{"compound": "BaAu2O2", "space_group": "I41/amd", "method": "r²SCAN", "average volume per atom [Å3/atom]": 19.2}
{"compound": "Zr3Cu4Ge2", "space_group": "P-62m", "method": "GGA-PBE", "calculated density [g/cm³]": 7.71, "decomposition energy (negative if stable) [meV atom⁻¹]": -22, "crystal binding energy relative to isolated atoms [eV atom⁻¹]": 4.96, "electronic density of states at the Fermi level N(E_F) [per eV per atom]": 0.40}